First-principles data

(010) surface of antipolar orthorhombic (Pbca) ZrO2, long axis a, with water at a chemical potential of -1.5 eV from a free molecule's energy at 0 K, lowest termination found
functional: r2SCAN+rVV10
remark: this method missed its lab check
surface energy: 1.48 J/m²

(010) facet of polar orthorhombic HfO2 (space group Pca21), polar axis c, bare, lowest termination found
functional: r2SCAN+rVV10
remark: not checked against measurements
surface energy: 2.19 J/m²